Formula & System & Functional & Remark & Result \\
\hline
cubic SrTiO3 (Pm-3m) with a 6.25% Y fraction on the Sr sublattice (1.0×10²¹ cm⁻³) & periodic dopants in the neutral charge state, lattice vectors of the r2SCAN-relaxed undoped host, spin-orbit effects omitted & LAK on r2SCAN geometries & not checked against measurements; forms that distort the whole host were lower & doping-induced valence band edge shift (aligned at the host cores) -0.043 eV; spectral weight retained by the valence band edge 99 %; proportion of the VBM wavefunction residing on Y 0.1 %; ΔE_CBM (doped minus undoped, host cores aligned) 0.061 eV; spectral weight retained by the conduction band edge 100 %; proportion of the CBM wavefunction residing on Y 0.5 % \\
reaction Co(EtCp)2* + O* → Co(cyclo[C(CHCH3)CHCHCHCH])(EtCp)* + OH* on Co(0001) & - & harmonic transition-state theory on RPBE//rev-vdW-DF2 & no saddle, and the path may rise further & log10 of the forward reaction rate per site in s⁻¹ at unit coverages and 200 °C 2.7; log10 of the forward reaction rate per site in s⁻¹ at unit coverages and 300 °C 4.5; log10 of the forward reaction rate per site in s⁻¹ at unit coverages and 400 °C 5.7 \\
hydroxylated m-ZrO2(-111) with 4.5 bridging OH per nm² & reaction O-Ti(OiPr)3* + H2O → O-Ti(OH)(OiPr)2* + iPrOH (co-reactant's ligand exchange; following O-H* + Ti(OiPr)4 → O-Ti(OiPr)3* + iPrOH; the grafted Ti is bonded to two O of the surface), slab area 1.33 nm² per cell & r2SCAN+rVV10 & - & saddle-point distance R(H···O) of the bond formed in the reaction 1.10 angstrom; saddle-point distance R(Ti···O) of the bond formed in the reaction 2.25 angstrom; saddle-point distance R(O···H) of the bond broken in the reaction 1.38 angstrom; saddle-point distance R(Ti···O) of the bond broken in the reaction 2.07 angstrom; transition-state ν_imag (lower bound) 463 cm-1 \\
freestanding 2H-phase WS2 monolayer with one S atom replaced by P under 2% in-plane biaxial compression & - & r2SCAN+rVV10 & depends on the cell's size; a carrier spreads over the cell; a lower bound, as the guest's own compounds aren't counted; not checked against measurements & formation energy of the neutral defect under W-rich conditions, with P from black P 0.96 eV; formation energy of the neutral defect under S-rich conditions, with P from black P 2.21 eV \\